First-principles data

r2SCAN meta-GGA run on ScNi6B4 (I-42m) finished: reflectance (450 nm) = 48 %, reflectance (550 nm) = 54 %, reflectance (633 nm) = 61 %, reflectance (650 nm) = 62 %
r2SCAN meta-GGA run on Y3Sc4Rh4 (Immm) finished: reflectance (450 nm) = 43 %, reflectance (550 nm) = 46 %, reflectance (633 nm) = 48 %, reflectance (650 nm) = 49 %
r2SCAN meta-GGA run on YSc3Ni2 (Pmc2_1) finished: reflectance (450 nm) = 49 %, reflectance (550 nm) = 49 %, reflectance (633 nm) = 53 %, reflectance (650 nm) = 53 %
r2SCAN meta-GGA run on Ti2Ru5B4 (Pbam) finished: reflectance (450 nm) = 54 %, reflectance (550 nm) = 52 %, reflectance (633 nm) = 51 %, reflectance (650 nm) = 52 %
r²SCAN+rVV10 run on Y6SbTe3S2 (C2/m) finished: reflectance (450 nm) = 24 %, reflectance (550 nm) = 27 %, reflectance (633 nm) = 34 %, reflectance (650 nm) = 37 %
r2SCAN meta-GGA run on Cu3Al2 (R-3m) finished: reflectance (450 nm) = 65 %, reflectance (550 nm) = 63 %, reflectance (633 nm) = 62 %, reflectance (650 nm) = 61 %
r2SCAN meta-GGA run on Ba3Pt2Zn3 (Cmcm) finished: reflectance (450 nm) = 38 %, reflectance (550 nm) = 52 %, reflectance (633 nm) = 60 %, reflectance (650 nm) = 59 %
r2SCAN meta-GGA run on TiAl5 (Cmmm) finished: reflectance (450 nm) = 66 %, reflectance (550 nm) = 64 %, reflectance (633 nm) = 62 %, reflectance (650 nm) = 63 %
r2SCAN meta-GGA run on Hf3NiCu2 (Cmmm) finished: reflectance (450 nm) = 44 %, reflectance (550 nm) = 48 %, reflectance (633 nm) = 51 %, reflectance (650 nm) = 52 %
r2SCAN meta-GGA run on Y5TiAs6 (C2/m) finished: reflectance (450 nm) = 40 %, reflectance (550 nm) = 39 %, reflectance (633 nm) = 40 %, reflectance (650 nm) = 40 %
r2SCAN meta-GGA run on BaPt3Ga5 (Cmcm) finished: reflectance (450 nm) = 46 %, reflectance (550 nm) = 52 %, reflectance (633 nm) = 64 %, reflectance (650 nm) = 66 %
r2SCAN meta-GGA run on Ba2Rh3InSn4 (P-4m2) finished: reflectance (450 nm) = 40 %, reflectance (550 nm) = 52 %, reflectance (633 nm) = 58 %, reflectance (650 nm) = 57 %
r2SCAN meta-GGA run on MgGa5 (P-62m) finished: reflectance (450 nm) = 93 %, reflectance (550 nm) = 93 %, reflectance (633 nm) = 93 %, reflectance (650 nm) = 93 %
r2SCAN meta-GGA run on Ta2PdGa3 (P6_3/mmc) finished: reflectance (450 nm) = 51 %, reflectance (550 nm) = 49 %, reflectance (633 nm) = 49 %, reflectance (650 nm) = 49 %
r2SCAN meta-GGA run on YRuB4 (Pbam) finished: reflectance (450 nm) = 43 %, reflectance (550 nm) = 43 %, reflectance (633 nm) = 43 %, reflectance (650 nm) = 43 %
r2SCAN meta-GGA run on HfZrPd6 (P6_3/mmc) finished: reflectance (450 nm) = 62 %, reflectance (550 nm) = 60 %, reflectance (633 nm) = 55 %, reflectance (650 nm) = 55 %
r2SCAN meta-GGA run on ZrRh6In5 (Cmmm) finished: reflectance (450 nm) = 52 %, reflectance (550 nm) = 50 %, reflectance (633 nm) = 50 %, reflectance (650 nm) = 50 %
r2SCAN meta-GGA run on Zr2InAl2 (P4/mbm) finished: reflectance (450 nm) = 51 %, reflectance (550 nm) = 50 %, reflectance (633 nm) = 49 %, reflectance (650 nm) = 50 %
r2SCAN meta-GGA run on Pd4CuInP (P4/mmm) finished: reflectance (450 nm) = 54 %, reflectance (550 nm) = 59 %, reflectance (633 nm) = 55 %, reflectance (650 nm) = 55 %
r2SCAN meta-GGA run on Y3Mg7 (C2/m) finished: reflectance (450 nm) = 59 %, reflectance (550 nm) = 57 %, reflectance (633 nm) = 60 %, reflectance (650 nm) = 60 %
r2SCAN meta-GGA run on SrCaCu4Ge2 (P-6m2) finished: reflectance (450 nm) = 42 %, reflectance (550 nm) = 48 %, reflectance (633 nm) = 57 %, reflectance (650 nm) = 59 %
r2SCAN meta-GGA run on Sc3NiGe3 (C2/m) finished: reflectance (450 nm) = 43 %, reflectance (550 nm) = 44 %, reflectance (633 nm) = 45 %, reflectance (650 nm) = 45 %
r2SCAN meta-GGA run on Pd15CuZn4 (P4/mmm) finished: reflectance (450 nm) = 62 %, reflectance (550 nm) = 62 %, reflectance (633 nm) = 64 %, reflectance (650 nm) = 65 %
r2SCAN meta-GGA run on SrIr2PdGa4 (R-3m) finished: reflectance (450 nm) = 46 %, reflectance (550 nm) = 57 %, reflectance (633 nm) = 62 %, reflectance (650 nm) = 63 %
r2SCAN meta-GGA run on BaMgInAl2 (Imm2) finished: reflectance (450 nm) = 60 %, reflectance (550 nm) = 55 %, reflectance (633 nm) = 57 %, reflectance (650 nm) = 57 %
r2SCAN meta-GGA run on Hf3Pd2Al4 (C2/m) finished: reflectance (450 nm) = 45 %, reflectance (550 nm) = 49 %, reflectance (633 nm) = 51 %, reflectance (650 nm) = 52 %
r2SCAN meta-GGA run on Rh3PdGa4 (Pmmm) finished: reflectance (450 nm) = 43 %, reflectance (550 nm) = 44 %, reflectance (633 nm) = 47 %, reflectance (650 nm) = 48 %
r²SCAN+rVV10 run on HgSn2Bi2 (P4/mbm) finished: reflectance (450 nm) = 76 %, reflectance (550 nm) = 76 %, reflectance (633 nm) = 76 %, reflectance (650 nm) = 75 %
r2SCAN meta-GGA run on Pd4ZnAl3 (R-3m) finished: reflectance (450 nm) = 20 %, reflectance (550 nm) = 63 %, reflectance (633 nm) = 87 %, reflectance (650 nm) = 89 %
r2SCAN meta-GGA run on MoRu3 (Pmmn) finished: reflectance (450 nm) = 67 %, reflectance (550 nm) = 64 %, reflectance (633 nm) = 64 %, reflectance (650 nm) = 65 %
r²SCAN+rVV10 run on ZrTe3 (Cmcm) finished: reflectance (450 nm) = 36 %, reflectance (550 nm) = 38 %, reflectance (633 nm) = 39 %, reflectance (650 nm) = 40 %
r2SCAN meta-GGA run on Zr2ZnGe2 (C2/m) finished: reflectance (450 nm) = 47 %, reflectance (550 nm) = 50 %, reflectance (633 nm) = 51 %, reflectance (650 nm) = 51 %